Computed values

When rocksalt titanium(III) nitride in Fm-3m is calculated with PBEsol + Boltzmann transport (remark: the same calculation in r2SCAN missed its lab check), the phonon-limited resistivity at 295 K is 13.7 μΩ cm and the phonon-limited resistivity at 373 K is 18.7 μΩ cm.